Computed values

With r²SCAN, we obtain for Bi4O11V2 [Cm] an effective electron mass at 33° to the ab-plane normal of 1.9 m0, an electron effective mass in a direction tilted 33 degrees from the a axis of 3.1 m0 and an electron effective mass along [010] of 4.9 m0.
With r²SCAN, we obtain for AuIrNb6 [Pm-3] an electric field gradient (EFG) Vzz at niobium nuclei of 8.86 ×10²¹ V/m², a Nb-site field-gradient asymmetry parameter of 0.63, a modulus of the niobium nuclear quadrupole coupling e²Qq/h of 68.5 MHz, a highest NQR transition frequency for Nb of 11.0 MHz, an electric field gradient (EFG) Vzz at iridium nuclei of 0.00 ×10²¹ V/m² and an electric field gradient (EFG) Vzz at gold nuclei of 0.00 ×10²¹ V/m².
Calculations on In5Y4Zn2 [P2/m] with r²SCAN yield an electric field gradient (EFG) Vzz at zinc nuclei of -2.73 ×10²¹ V/m², a Zn-site field-gradient asymmetry parameter of 0.30, a modulus of the zinc nuclear quadrupole coupling e²Qq/h of 8.06 MHz and a highest NQR transition frequency for Zn of 2.38 MHz.
With r²SCAN, we obtain for MoPt3 [I4/mmm] an interband ε2 at 3 eV of 32 and an interband ε2 at 5 eV of 6.6.
Calculations on Au3Mg4Rh [P4/mmm] with r²SCAN yield a plasma energy ħω_p of 6.53 eV, a Fermi velocity vF (rms) of 9.91 ×10⁵ m/s, a ρ0 × λ of 12.1 ×10⁻¹⁶ Ω m², a minimum plasma frequency of 6.26 eV, an ωp,max of 6.66 eV and a resistivity–mean free path product along the best axis of 11.6 ×10⁻¹⁶ Ω m².
With r²SCAN, we obtain for Au2CuGa [P4/mmm] a volume of 15.5 Å³/atom.
With HSE06, we obtain for CuLiTe [P4/nmm] a calculated direct band gap of 2.25 eV, a calculated band gap with SOC of 1.82 eV and a calculated min. direct gap (incl. SOC) of 2.02 eV.
Calculations on Au2PbBi [Amm2] with r²SCAN yield a Bi 6s electron count per atom (filled states) of 1.9, a centroid of the occupied Bi 6s PDOS (EF = 0) of -10.96 eV, a Bi 6p electron count per atom (filled states) of 3.2 and a centroid of the occupied Bi 6p PDOS (EF = 0) of -3.20 eV.
With r²SCAN, we obtain for Ge4La2MnPt3 [P-4m2] a nearest-neighbour Pt–Ge distance of 2.51 Å, a nearest-neighbour Mn–Ge distance of 2.59 Å and a nearest-neighbour La–Ge distance of 3.31 Å.
With r2SCAN+rVV10, we obtain for C7H6ClFO3S [P2_1/c] an E_form of -0.43 eV/atom.
With r²SCAN, we obtain for CaLa2Mg5 [I4/mmm] an interband ε2 at 3 eV of 9.2 and an interband ε2 at 5 eV of 2.5.
With r2SCAN+U, we obtain for BiF5Mn [C2/c] a nearest-neighbour Mn–F distance of 2.12 Å and a nearest-neighbour Bi–F distance of 2.19 Å.
With r²SCAN, we obtain for Ca2Co2Ge2N [C2/m] a Co 3d electron count per atom (filled states) of 7.8, a centroid of the occupied Co 3d PDOS (EF = 0) of -2.49 eV, a Ge 4s electron count per atom (filled states) of 1.6, a centroid of the occupied Ge 4s PDOS (EF = 0) of -8.98 eV, a Ge 4p electron count per atom (filled states) of 3.4 and a centroid of the occupied Ge 4p PDOS (EF = 0) of -2.96 eV.
With r2SCAN+rVV10, we obtain for Cl6LiPtRb [P312] an E_form of -1.39 eV/atom.
With r²SCAN, we obtain for FeSnTi [Pnma] a maximum integrated spin magnetization within an atomic sphere of 2.62 μB, a mean spin-splitting energy over the uppermost 1 eV of the occupied bands of 0.078 eV, an average spin splitting within 1 eV above the conduction band minimum of 0.048 eV, a maximal spin polarization P of the charge current of 7 % and a stabilization energy of the best altermagnetic state over the best competing magnetic state of 14 meV per magnetic atom.
With r²SCAN, we obtain for YMgRh2Ge2 [P-3m1] an E_form of -0.83 eV/atom.
With r²SCAN, we obtain for GeRu5V2 [Pbam] an E_form of -0.29 eV/atom.
Calculations on CH3LiO3 [Pna21] with r2SCAN+rVV10 yield a 11 component of the elastic stiffness tensor in Voigt notation of 50.2 GPa, a 12 component of the elastic stiffness tensor in Voigt notation of 13.0 GPa, a 13 component of the elastic stiffness tensor in Voigt notation of 34.1 GPa, a 22 component of the elastic stiffness tensor in Voigt notation of 25.1 GPa, a 23 component of the elastic stiffness tensor in Voigt notation of 12.5 GPa and a 33 component of the elastic stiffness tensor in Voigt notation of 53.2 GPa.
Calculations on AlNiTm [P-62m] with r²SCAN yield an interband ε2 at 3 eV of 14 and an interband ε2 at 5 eV of 6.7.
With r2SCAN+rVV10, we obtain for Br6ReTl2 [Fm-3m] a volume of 29.8 Å³/atom.
With r²SCAN, we obtain for AgCu4In [F-43m] (remark: metallic, and in good metals electrons carry most of the heat) a Wiedemann–Franz electronic thermal conductivity at 300 K of 92 W/m·K, a Pugh's ductility index (B/G) of 3.71, a speed of longitudinal sound waves of 4.24 km s⁻¹, a shear sound velocity of 1.89 km s⁻¹, an average speed of sound of 2.13 km s⁻¹, a θ_Debye of 263 K and a κph,min of 0.77 W/m·K.
Calculations on Mg4Ni2Ga3 [C2/m] with r²SCAN yield a volume of 16.6 Å³/atom.
With r²SCAN, we obtain for Ag8Se6Sr [R-3] a volume of 22.4 Å³/atom.
With r2SCAN shifted to the HSE06 gap, we obtain for CaGaLuO4 [Pnma] a photon energy at which the direct absorption coefficient reaches 1 μm⁻¹ of 5.23 eV, a calculated offset of the absorption onset above the band gap of 0.05 eV, a photon energy at which the direct absorption coefficient reaches 10 μm⁻¹ of 6.47 eV, an absorption coefficient at 589 nm from direct transitions of 0.00 per μm and an ideal solar cell efficiency η (thickness L = 0.5 μm, direct absorption) of 0.0 %.